First-principles data

Q: What does DFT (r2SCAN) give for the (110) surface of CsCl-type CsBr in Pm-3m?
A: The surface energy is 0.17 J/m².

Q: What does r²SCAN+rVV10 give for the (10-12) surface of Tb4TeS3 in P63/mmc?
A: The surface energy is 1.11 J/m².

Q: What does r²SCAN+rVV10 give for the (011) surface plane of barium hexaselenodiphosphate(IV) in P21/c?
A: The surface energy is 0.33 J/m².

Task: estimate the DFT (r2SCAN) result for Mn8Rh(332) surface in I4/mmm.
Answer: surface energy 1.89 J/m²

Q: What does DFT (r2SCAN) give for CoSb3Zr5(21-30) surface in P63/mcm?
A: The surface energy is 1.28 J/m².

Task: estimate the DFT (r2SCAN) result for RhSiTi(101) surface in Pnma.
Answer: surface energy 2.22 J/m²

Q: What does DFT (r2SCAN) give for potassium metaplumbate(111) surface in Cmc21?
A: The surface energy is 0.55 J/m².

Task: estimate the DFT (r2SCAN) result for tantalum heminitride(01-12) surface in P-3m1.
Answer: surface energy 2.38 J/m²

Q: What does r²SCAN+rVV10 give for CaGeSe2(10-11) surface in R-3m?
A: The surface energy is 0.48 J/m².

Task: estimate the DFT (r2SCAN) result for tetragonal barium titanium oxide(110) surface.
Answer: surface energy 1.15 J/m²

Task: estimate the DFT (r2SCAN) result for AgCd7(110) surface in Fm-3m.
Answer: surface energy 0.51 J/m²

Task: estimate the DFT (r2SCAN) result for In3S2Se2(201) surface in C2/m.
Answer: surface energy 0.20 J/m²